First-principles data

Formula	Space group	Case	Theory	Result
ordered BeGe<sub>0.5</sub>Si<sub>0.5</sub>As<sub>2</sub>	Pc, no. 7	-	DFT-r2SCAN	ε<sub>∞</sub> (r2SCAN) 10.32
HfTeO<sub>5</sub>	P-1, no. 2	-	DFT-r2SCAN	shear modulus of elasticity 75 GPa; E 187 GPa
intermetallic TaNi<sub>2</sub>Pd	P2<sub>1</sub>/m, no. 11	-	DFT-r2SCAN	shear modulus of elasticity 98 GPa; E 258 GPa
Li<sub>2</sub>AgGaSiS<sub>5</sub>	P2<sub>1</sub>, no. 4	substitutional P impurity at the S site	r²SCAN, against HSE06's band edges	defect acceptor level above the valence band edge 1.53 eV; deepest defect level measured from the nearest band edge 1.53 eV; acceptor PL peak energy 1.71 eV; classical energy barrier to non-radiative capture at the defect 1.95 eV
RaBa3O4	Pm-3m	(310) surface	DFT-r2SCAN	surface energy 0.5 J/m2
Cd2(OH)SCl	R-3m	-	HSE06+D3	theoretical minimum direct energy gap 1.91 eV; bandgap calculated with spin–orbit coupling (SOC) 1.88 eV; D<sub>calc</sub> 5.18 g/cm^3; E<sub>hull</sub> (compound itself excluded from the hull) 80 meV per atom
Be8Ge8P15N	P1	-	DFT-r2SCAN	E<sub>form</sub> -0.3 eV per atom
corundum-type Ga<sub>2</sub>O<sub>3</sub>(01-12) slab	-	-	DFT-r2SCAN	surface energy 1.5 J/m2
CaFe2Al3	P6/mmm	-	DFT-r2SCAN	D<sub>calc</sub> 3.77 g/cm^3; E<sub>hull</sub> (compound itself excluded from the hull) 108 meV per atom; cohesive energy (E<sub>coh</sub>) 3.89 eV per atom; DOS at the Fermi level 0.18 per eV per atom
SrLaAlGeO<sub>6</sub>(101) slab	P4mm, no. 99	-	DFT-PBEsol	surface energy 1.4 J/m2
intermetallic MnGa<sub>4</sub>Al	I4/mcm, no. 140	-	DFT-r2SCAN	bulk modulus 71 GPa
MoBe2	I4/mmm	-	DFT-r2SCAN	minimum site-exchange energy of two unlike atoms -1.63 eV